Calculated properties

compound, symmetry, method, enthalpy of formation [eV atom⁻¹]
BiPTe3, #160, r2SCAN+D3(BJ), 0.01
BaMgSn2O6, #146, HSE06, -2.14